Crystal & Functional & Remark & Result \\
\hline
Nb$_{2}$O$_{5}$(100) [C2/c] grown on HfO$_{2}$(110) [Fm-3m] & r2SCAN+rVV10 & - & interfacial work of separation 1.90 J/m²; shortest distance across the interface 1.96 Å; interface dipole potential 1.82 eV \\
NaHoS$_{2}$(0001) [R-3m] grown on Rb$_{2}$PtS$_{2}$(011) [Immm] & r2SCAN+rVV10 & - & interfacial work of separation 0.767 J/m²; shortest distance across the interface 2.70 Å; interface dipole potential -0.451 eV \\
TaO$_{2}$(110) [P4$_{2}$/mnm] grown on Cu$_{6}$Sn$_{5}$(001) [C2/c] & r2SCAN+rVV10 & - & interfacial work of separation 1.05 J/m²; shortest distance across the interface 2.00 Å; work function difference (TaO$_{2}$ minus Cu$_{6}$Sn$_{5}$) 0.00566 eV \\
CoAl$_{2}$O$_{4}$(100) [Fd-3m] grown on Sr$_{3}$Ti$_{2}$O$_{7}$(001) [I4/mmm] & r2SCAN+rVV10 & - & interfacial work of separation 1.77 J/m²; shortest distance across the interface 1.79 Å; interface dipole potential 3.48 eV \\
Sn$_{2}$S$_{3}$(001) [Pnma] grown on Ag$_{4}$SiO$_{4}$(101) [P4$_{2}$/n] & r2SCAN+rVV10 & - & interfacial work of separation 0.844 J/m²; shortest distance across the interface 2.13 Å \\
CoSn(20-21) [P6/mmm] grown on Al(111) [Fm-3m] & r2SCAN+rVV10 & - & interfacial work of separation 2.42 J/m²; shortest distance across the interface 2.34 Å; work function difference (CoSn minus Al) 0.602 eV \\
LaBi(100) [Fm-3m] grown on Ba$_{5}$Sb$_{4}$(100) [Cmce] & r2SCAN+rVV10 & this method failed a lab check: work of separation & interfacial work of separation 0.810 J/m² \\
YSi$_{2}$(11-20) [P6/mmm] grown on YGe$_{3}$(001) [Cmcm], lattice match 2 & r2SCAN+rVV10 & - & interfacial work of separation 1.71 J/m²; shortest distance across the interface 2.39 Å; work function difference (YSi$_{2}$ minus YGe$_{3}$) -0.312 eV \\
Pm-3m FeRh(110) on Fm-3m Cu(110), fit 2 & r2SCAN+rVV10 & - & interfacial work of separation 3.59 J/m²; shortest distance across the interface 2.40 Å; work function difference (FeRh minus Cu) 0.173 eV \\
MoS$_{2}$(0001) [P6$_{3}$/mmc] grown on SrTiO$_{3}$(100) [Pm-3m], lattice match 2 & r2SCAN+rVV10 & - & interfacial work of separation 0.526 J/m²; shortest distance across the interface 2.84 Å; interface dipole potential -0.170 eV \\
Pd(111) [Fm-3m] grown on TiSi(110) [Pnma], lattice match 4 & r2SCAN+rVV10 & - & interfacial work of separation 4.03 J/m²; shortest distance across the interface 2.24 Å; work function difference (Pd minus TiSi) 1.17 eV \\
Ru(0001) [P6$_{3}$/mmc] grown on CdAs$_{2}$(110) [I4$_{1}$22], lattice match 2 & r2SCAN+rVV10 & this method failed a lab check: work of separation & interfacial work of separation 2.81 J/m² \\
Fd-3m PrPt2(100) on Fm-3m HfN(100) & r2SCAN+rVV10 & - & interfacial work of separation 2.29 J/m²; shortest distance across the interface 2.24 Å; work function difference (PrPt$_{2}$ minus HfN) 2.07 eV \\
P42/nmc ZrO2(100) on R-3c Ga2O3(01-12), fit 3 & r2SCAN+rVV10 & - & interfacial work of separation 2.00 J/m²; shortest distance across the interface 1.88 Å; interface dipole potential -1.05 eV \\
Immm V3B4(110) on P212121 GeF2(011) & r2SCAN+rVV10 & this method failed a lab check: work of separation & interfacial work of separation 1.16 J/m² \\
F-43m GaSb(110) on Fm-3m Li2Se(110) & r2SCAN+rVV10 & - & interfacial work of separation 0.847 J/m²; shortest distance across the interface 2.60 Å; interface dipole potential 1.12 eV \\
KErS$_{2}$(10-14) [R-3m] grown on BeO$_{2}$H$_{2}$(011) [P2$_{1}$2$_{1}$2$_{1}$] & r2SCAN+rVV10 & - & interfacial work of separation 0.664 J/m²; shortest distance across the interface 2.06 Å; interface dipole potential -0.161 eV \\
PtCoO$_{2}$(11-20) [R-3m] grown on TaN(100) [Fm-3m] & r2SCAN+rVV10 & - & interfacial work of separation 3.02 J/m²; shortest distance across the interface 2.01 Å; work function difference (PtCoO$_{2}$ minus TaN) 1.80 eV \\
ZrSi$_{2}$(010) [Cmcm] grown on Ge(100) [Fd-3m] & r2SCAN+rVV10 & this method failed a lab check: work of separation & interfacial work of separation 2.19 J/m² \\
Cd(0001)/TiAl-terminated Ti$_{3}$AlN(001) (antiperovskite structure) interface & r2SCAN+rVV10 & - & interfacial work of separation 1.67 J/m²; effective work of adhesion min(W$_{sep}$, 2γ_metal) 0.919 J/m²; wetting angle θ 0 degrees; interface distance d$_{int}$ 2.46 Å \\
Ag(111) [Fm-3m] grown on Ca(111) [Fm-3m], lattice match 2 & r2SCAN+rVV10 & - & interfacial work of separation 1.85 J/m²; shortest distance across the interface 2.79 Å; work function difference (Ag minus Ca) 1.37 eV \\
Li(100) [Im-3m] grown on Mn$_{2}$Au(001) [I4/mmm], lattice match 2 & r2SCAN+rVV10 & - & interfacial work of separation 2.38 J/m²; shortest distance across the interface 2.61 Å; work function difference (Li minus Mn$_{2}$Au) -1.59 eV \\
Sn(110) [I4$_{1}$/amd] grown on SrBiO$_{3}$(10-1) [P2$_{1}$/c] & r2SCAN+rVV10 & this method failed a lab check: work of separation & interfacial work of separation 1.72 J/m² \\
ZnO(0001)A [P6$_{3}$mc] grown on MgBr$_{2}$(0001) [P-3m1] & r2SCAN+rVV10 & - & interfacial work of separation 0.582 J/m²; shortest distance across the interface 1.93 Å; interface dipole potential -0.876 eV \\
Na$_{3}$As(0001) [P6$_{3}$/mmc] grown on Ba$_{2}$ZrO$_{4}$(001) [I4/mmm] & r2SCAN+rVV10 & - & interfacial work of separation 0.759 J/m²; shortest distance across the interface 2.18 Å; interface dipole potential 0.390 eV \\
Ba$_{2}$OTe(001) [P4/nmm] grown on AlInP$_{2}$(001) [P-4m2] [zincblende (100)] & r2SCAN+rVV10 & - & interfacial work of separation 0.551 J/m²; shortest distance across the interface 2.87 Å; interface dipole potential -1.30 eV \\
Ni(001)/Ta-terminated TaN(0001) (tungsten carbide structure) interface & r2SCAN+rVV10 & - & interfacial work of separation 6.25 J/m²; effective work of adhesion min(W$_{sep}$, 2γ_metal) 5.83 J/m²; wetting angle θ 0 degrees; interface distance d$_{int}$ 2.06 Å \\
TiNiSn(110) [F-43m] grown on Zn$_{2}$SnO$_{4}$(010) [Imma] [spinel (110)] & r2SCAN+rVV10 & - & interfacial work of separation 3.35 J/m²; shortest distance across the interface 1.82 Å; interface dipole potential 0.182 eV \\
Ta$_{2}$C(10-10) [P-3m1] grown on AlGaN$_{2}$(010) [Pmc2$_{1}$] [wurtzite (10-10)] & r2SCAN+rVV10 & this method failed a lab check: work of separation & interfacial work of separation 4.67 J/m² \\
P213 RhSi(110) on Cmcm ZrTe5(021) & r2SCAN+rVV10 & - & interfacial work of separation 0.781 J/m²; shortest distance across the interface 2.56 Å; work function difference (RhSi minus ZrTe$_{5}$) 0.484 eV \\
P63/mmc SrAgP(0001) on Fm-3m BaF2(111) & r2SCAN+rVV10 & - & interfacial work of separation 0.532 J/m²; shortest distance across the interface 2.63 Å; interface dipole potential 0.558 eV \\
RuB$_{2}$(001) [Pmmn] grown on La$_{2}$SiO$_{5}$(10-1) [P2$_{1}$/c] & r2SCAN+rVV10 & this method failed a lab check: work of separation & interfacial work of separation 1.26 J/m² \\